Calculated properties

When an N atom (in C8H21N2Sn; bonded to 2 C and Sn; accepting an H bond from O; one of 2 alike) of the adsorbed product of the step O-H* + Sn(tBu)(NMe2)3 → O-Sn(tBu)(NMe2)2* + HNMe2 on hydroxylated α-cristobalite SiO2(101) (single silanols, 4.9 OH/nm²) (coverage 0.61 per nm²) is calculated with r²SCAN+rVV10 (remark: the product may have lower forms), the min. N-C bond distance is 1.46 Å, the d_max(N–C) is 1.47 Å, the r(N-Sn) is 2.06 Å, the hydrogen-bond distance to the H of the donor O–H group is 1.89 Å and the vertical distance above the highest heavy atom of the adsorbate-free surface is 1.7 Å.
When an N atom (bonded to 2 C and Hf; one of 3 alike) of intact adsorbed Hf(NMe2)4 on amorphous Si3N4 surface bearing 4.3 F nm⁻² and 4.3 NH nm⁻² (coverage 0.86 per nm²) is calculated with r²SCAN+rVV10 (remark: one small patch, and a learned potential made the glass; the surface is metastable, as it has a lower form), the min. N-C bond distance is 1.44 Å, the d_max(N–C) is 1.46 Å, the r(N-Hf) is 2.04 Å and the vertical distance above the highest heavy atom of the adsorbate-free surface is 1.9 Å.